Crystal, Symmetry, System, Theory, Result, observed
orthorhombic Ba2Ga3Ge(012) slab, Fmmm, -, r²SCAN+rVV10, surface formation energy 0.81 J/m², -
rhombohedral GeInTe2, R-3m, "V_In[0], μ_In at the In-rich limit", r²SCAN+rVV10, formation enthalpy 0.36 eV, -
MnWO4, P2/c, -, r²SCAN+U, density 7.22 g/cc; E_compound − E_competing phases -96 meV atom⁻¹, "density 7.228 g/cm³ (wolframite, 298 K, X-ray diffraction)"
HgCdTe2, P-4m2, -, r²SCANh, magnetic moment 0.00 μ_B/atom, -
PbGa8Si7O28, P1, -, r2SCAN, density 4.68 g/cc; E_compound − E_competing phases 72 meV atom⁻¹; E_coh 5.51 eV atom⁻¹, -
rhombohedral Al3MnTa2, R-3m, -, r2SCAN, bulk modulus B 161 GPa, -
D019 Fe3Ge, P63/mmc, -, r2SCAN, mean specific surface energy of the Wulff polyhedron 1.62 J/m²; fractional area of the dominant set of symmetry-equivalent faces on the Wulff polyhedron 45 %; Wulff shape flatness 1; elongation of the Wulff shape 1.17; sphericity of the Wulff shape 0.93; formation energy of a 5-nanometer particle 0.121 eV atom⁻¹, -
hexagonal NSiTi2, P6_3/mmc, -, "r²SCAN, for its lowest face", E_surf 1.63 J/m²; work function Φ 3.60 eV, -